r2SCAN gives Co substitutionals on Ti sites at the (011) TB in C54 TiSi2 (3.53 solute atoms per nm², with a the shortest axis and c the longest) (remark: the solute's site lies off the boundary plane) a shortest Co–Si interatomic distance of 2.39 Å, a cobalt solute charge by Bader partitioning of -0.24 e and a grain boundary expansion relative to the clean boundary, measured along the boundary normal of -0.12 Å. r2SCAN gives the Co-on-Mo substitutional defect at a C11b MoSi2 (112)/[1-10] symmetric tilt boundary (1.22 solute atoms per nm²) a shortest Co–Si interatomic distance of 2.33 Å, a cobalt solute charge by Bader partitioning of -0.33 e and a grain boundary expansion relative to the clean boundary, measured along the boundary normal of -0.02 Å. r2SCAN gives CoSi2 (space group No. 225) (fluorite-type structure, in shear on (001) along [110], other stresses relaxed) (remark: the structure may change to another form before the highest stress; past the first instability in r2SCAN) a smallest cobalt–silicon separation at maximum stress between atoms that were neighbours at zero strain of 2.18 Å, a largest separation of initially neighbouring cobalt and silicon atoms at the highest stress reached of 2.66 Å, a d_min(Si–Si) at peak stress (neighbor pairs of the unstrained lattice) of 2.41 Å and a longest Si–Si bond length at peak stress (bonds as defined in the unstrained crystal) of 3.05 Å.